At the r²SCAN+rVV10//rev-vdW-DF2 level, Al(CH3)2Cp adsorbed on Al/Sc-terminated Al3Sc(111) (remark: the same calculation in rev-vdW-DF2 missed its lab check on binding energies) shows a G_ads (harmonic), 10 Pa, 200 °C of -0.02 eV, a G_ads (harmonic), 10 Pa, 300 °C of 0.27 eV and a G_ads (harmonic), 10 Pa, 400 °C of 0.56 eV.
At the transition-state theory on HSE06-D3(BJ)//r²SCAN+rVV10 level, the reaction Ru(PhEt)(Et-chd) → Ru(PhEt)* + Et-chd (Ru(PhEt)(Et-chd) = (1-ethyl-1,4-cyclohexadiene)(ethylbenzene)ruthenium) on H-passivated Si(100)-2×1 with each dimer atom bonded to one H (1.18 nm² cell, gas at 10 Pa) (remark: r2SCAN+rVV10 missed its lab check on sticking probabilities; a lower path may exist; from a constrained structure, not a true saddle; with estimated vibrations) shows an Arrhenius activation energy of the reaction from the adsorbed state at 250 °C of 0.46 eV, a base-10 logarithm of the unimolecular rate constant from the adsorbed state in s⁻¹ at 250 °C of 6.1 and a log10 of the probability of reaction per gas-surface collision at 250 °C of -5.7.
At the PBEsol (partly with r²SCAN force constants) + T-matrix and Boltzmann transport level, Ge on Si's site in beta-Si3N4 (space group P63/m) (charge -2, Ge relaxed off the site, like an interstitial beside a vacancy, no free-carrier scattering, 1e20 defects/cm³, averaged over directions) (remark: the same calculation in r2SCAN missed its lab check on dopants that give free carriers; the defect's scattering is probably a little low; may not be converged in the phonon mesh; this method makes the pure crystal's conductivity far too high) shows a LTC at 300 K with the defect modelled solely by changes in interatomic force constants of 82.3 W/m·K.
At the ωB97M-V/SMD//B3LYP-D4 level, transition state 3 for aqueous-phase rupture of the Si–N bond by H3PO4 in a Si(NHSiH3)2(OH)-NHSiH3 cluster representing silicon nitride (3 further explicit waters, etchant at 1 mol/L, associative path; at this point: Si-N breaks) shows a Si-N Wiberg bond order (bond to the leaving group) of 0.15, a charge of the central Si in Knizia's intrinsic atomic orbital scheme of 1.82 e and an IAO partial charge of the leaving nitrogen atom of -0.99 e.
At the r²SCAN+rVV10 level, W(NtBu)2(NMe2)2 adsorbed on α-cristobalite SiO2(101) with 2.4 OSiMe3 and 2.4 OH per nm² (coverage 0.61 per nm², intact) (remark: one of several forms of this termination) shows a d_min(W_ads···H_surf), nonbonded of 3.44 Å and a maximum adsorption-induced C–H bond length change of 0.011 Å.
At the B3LYP-D4/C-PCM level, the third transition state in the aqueous cleavage of the Si-O bond of Si(OSiH3)F2-OSiH3 (a cluster model of SiO2) by water (helped by NH4⁺) (3 further explicit waters, etchant at 1 mol/L, associative path; at this point: H transfer) shows a Si–O distance to the leaving group of 1.649 Å and an imag. freq. (abs. value) of 221 cm-1.
At the DD-PBE0 on HSE06 geometries level, germanium replacing nitrogen in wurtzite gallium mononitride (charge +2, spin 3/2, about C3v symmetry, nucleus: Ga with 4 N at 1.95 to 1.96 Å, 3.31 Å from the atom with the most spin) shows a ⁶⁹Ga quadrupole coupling constant of -4.10 MHz and a Voronoi spin population of the atom of 0.002 electrons.
According to LAK with a full core hole on r²SCAN geometries, an O atom (neighbours Ga at 1.83 Å (which has 4 O), Zn at 2.05 Å (5 O), Zn at 2.20 Å (5 O), In at 2.27 Å (6 O); 3.55 Å from the defect) at an O vacancy (charge +2; the missing O was bonded to 1 In, 2 Ga and 1 Zn; nearest metals In at 2.4 Å, Ga at 2.5 Å, Zn at 2.5 Å, Ga at 2.7 Å and Ga at 3.3 Å) in low-density a-InGaZnO4 model with ρ = 5.53 g·cm⁻³ (1 eV broadening, energy scale calibrated to ZnO's measured peak) (remark: not checked against measurements; a learned potential made the glass) has an O K-edge XANES peak height (absolute cross section, peak 1 of 5) of 1.07 Mb, an absolute height of the 2nd of 5 peaks in the oxygen K-edge absorption spectrum of 0.73 Mb, a σ_abs at the 3rd of 5 O K-edge peaks of 0.53 Mb, an O K-edge XAS intensity at the top of peak 4 of 5 (as a cross section) of 0.54 Mb and an O K-edge XAS intensity at the top of peak 5 of 5 (as a cross section) of 0.49 Mb.
According to PW6B95-D3(BJ)//ωB97X-D3(BJ), the gas-phase reaction HfCl4 + SiF(OH)(OSiH3)2 → Hf(OSiF(OSiH3)2)Cl3 + HCl (second reactant: a molecular model of a silanol beside a fluoride; surface modeled: silica) (remark: not checked against measurements; the saddle lies below the separated products; another of the model's groups binds in the highest saddle, which may lie too low) has a 298 K activation enthalpy for the singlet channel measured from the separated-reactant asymptote of -16.4 kJ mol⁻¹.
At the r²SCAN-D4//ωB97X-D3(BJ) level, the gas-phase dissociative electron attachment e⁻ + AlCl(SMe) → Al(SMe)⁻ + Cl (remark: not checked against measurements) shows a thermodynamic energy threshold E_thr at 0 K of 3.10 eV.
At the r²SCAN+rVV10 level, the wurtzite polymorph of ZnO (stress-free) (remark: not checked against measurements) shows a longitudinal wave velocity along the c axis at constant electric displacement of 6.50 km s⁻¹.
According to a collision-limit estimate on r²SCAN-D4//PBE0-D3(BJ), the gas-phase reaction AlF3(CO) → AlF3 + CO (remark: not checked against measurements) has a log10(k∞,max/s⁻¹) at 200 °C of 9.6, a log10(k∞,max/s⁻¹) at 300 °C of 10.8 and a log10(k∞,max/s⁻¹) at 400 °C of 11.7.
According to r2SCAN, an O atom (bonded to 3 In at 2.01 to 2.15 Å) in amorphous phase of In-Ga-Zn-O with 3:1:1 cation stoichiometry (defect-free, quenched sample 4) (remark: such values missed their lab check; a learned potential made the glass) has a NQCC C_Q for ¹⁷O of 5.70 MHz and a quadrupolar asymmetry of 0.57.
At the scalar-relativistic LDA level, an isolated neutral As–Os atom pair (lowest electronic state found, classical scattering by the repulsive part of the potential, by centre-of-mass energy) (remark: not checked against measurements) shows a transport cross-section σ_tr at E = 100 eV of 4.60 Å², a transport cross-section σ_tr at E = 300 eV of 3.02 Å², a transport cross-section σ_tr at E = 1000 eV of 1.72 Å² and a transport cross-section σ_tr at E = 3000 eV of 0.965 Å².
At the r²SCAN+rVV10 level, TiCl4 adsorbed on 4H-SiC(000-1), with one H on each top C atom (coverage 1.02 per nm², intact) (remark: not checked against measurements; the gap nearly closes, so it's sensitive to the cell and method) shows an adsorption energy E_ads (negative = exothermic) of -0.39 eV.
According to a collision-limit estimate on ωB97M-V//PBE0-D3(BJ), the gas-phase reaction Cu(nacnac)(NH3) → Cu(nacnac) + NH3 (nacnac: N,N'-dimethyl-2,4-pentanediiminato) (remark: not checked against measurements) has a log10(k∞,max/s⁻¹) at 200 °C of 8.4, a log10(k∞,max/s⁻¹) at 300 °C of 9.8 and a log10(k∞,max/s⁻¹) at 400 °C of 10.8.